At the SevenNet-0 (machine-learned potential) level, the (110) face of alpha-CsCl (5.8 Å film) shows a surface energy of 0.11 J/m². At the PBE+D3(BJ) level, a sheet of Ga2SeS [R3m] (2 layers) shows a cleavage energy of 0.30 J/m². At the optB88-vdW level, the (101̄0) face of AlInO₃ [P6₃/mmc] (8.5 Å film) shows an ionization energy of 6.06 eV. At the MS2 level, the (100) face of tetragonal HfO₂ (3.6 Å film) shows an ionization energy of 6.27 eV. According to PBEsol, the (001) face of NiAu [C2/m] (12.9 Å film) has a density of states within about 0.2 eV of the Fermi level of 1.264 states/eV per atom, a spin polarisation near the Fermi level of -65.12 % and a largest spin moment on one atom of 0.575 μB. According to PBE, a scandium dopant on a titanium site in FeB-type TiSi [Pnma] (12.5% Sc) has a density of states within about 0.4 eV of the Fermi level of 0.459 states/eV per atom. At the PET-MAD-S 1.6 (machine-learned potential) level, In3P2Sb [P3m1] shows a lowest optical phonon at the zone centre (negative if imaginary) of 39.45 cm⁻¹. According to PBEsol, Sb substituting for Se (next to 2 Ta and 1 Zr) in a sheet of HfZrTaSe6 (1 in 18) has a substitution energy of 1.83 eV.